Calculations on ZrV₄Hf [No. 216] (on the lattice of ZrV4W) with DFT-r2SCAN yield a nearest-neighbor distance averaged over all atoms of 2.669 Å and an avg. NN distance at the Hf site (16 neighbors) of 2.993 Å. With SevenNet-l3i5 (machine-learned potential), we obtain for BaSnTeO₆ [No. 188] (remark: without LO-TO splitting) a top zone-centre optical mode of 643 cm^-1. With PET-OMAD-S (machine-learned potential), we obtain for Cd₂AgZn [No. 6] a bulk modulus B of 79 GPa. With DFT-PBEsol, we obtain for Li₃Zr₃Pd₂PtGa₃ [No. 44] (remark: doubtful) a ⟨ε∞⟩ of 19.48 and an isotropically averaged refractive index n(λ → ∞) of 4.413. With DFT-r2SCAN, we obtain for Rb₂AuCl [No. 63] (+2.4% uniaxial strain along [010]) a mean atomic volume of 37.2 Å3/atom. Calculations on A15 V₃Ge [No. 223] (-1.5% uniaxial strain along [001]) with rev-vdW-DF2 (remark: without LO-TO splitting) yield a top zone-centre optical mode of 287 cm^-1. Calculations on SrCa4CdSe6 [C2/m] with TASK yield a theoretical band-gap energy of 3.41 eV. With PET-MAD-S 1.6 (machine-learned potential), we obtain for Cd₄GeS₅ [No. 139] a mean atomic volume of 20.1 Å3/atom. With DFT-PBEsol, we obtain for CuSc₂InN [No. 123] a longitudinal sound velocity vl (polycrystalline) of 5.909 km s⁻¹, a transverse acoustic velocity vT in polycrystalline form of 3.384 km s⁻¹ and a θD^el of 447.7 K. Calculations on ScIrGa2 [Cmcm] (at 3 GPa) with DFT-r2SCAN yield an electronic DOS in a window of about ±0.2 eV centered on the Fermi energy of 0.540 states/eV per atom. Calculations on CuGaSn [No. 216] (on the lattice of NiGaSn) with N12 yield a theoretical band-gap energy of 0.00 eV. Calculations on Sc2TiN3 [P-3m1] with DFT-PBEsol yield an electronic DOS in a window of about ±0.2 eV centered on the Fermi energy of 0.222 states/eV per atom, a direction-averaged Drude plasma frequency of 4.518 eV, a Drude ħω_p (ab-plane component) of 5.035 eV, a direction-averaged resistivity scaling figure of merit (ρ0λ) of 15.20 10⁻¹⁶ Ω m², a basal-plane ρλ of 12.34 10⁻¹⁶ Ω m² and a ρ0 × λ (∥ c) of 28.32 10⁻¹⁶ Ω m². With r2SCAN+SOC, we obtain for In₅AsSb₄ [No. 160] (on the lattice of Ga5AsSb4) an electronic DOS in a window of about ±0.2 eV centered on the Fermi energy of 0.014 states/eV per atom. With DFT-PBEsol, we obtain for PtCo3 [Pm-3m] an elastic constant C12 of 193.5 GPa, an elastic constant C44 of 164.4 GPa, a highest spin moment of any atom of 1.729 μ_B, a Voigt-Reuss-Hill Poisson ratio ν_VRH of 0.294, a longitudinal sound velocity vl (polycrystalline) of 5.414 km s⁻¹ and a transverse acoustic velocity vT in polycrystalline form of 2.923 km s⁻¹. With DFT (LDA), we obtain for In4BN2Sb3 [R3m] a mean atomic volume of 21.5 Å3/atom. With DFT-PBEsol, we obtain for FrAuSe [No. 63] a mean atomic volume of 40.1 Å3/atom.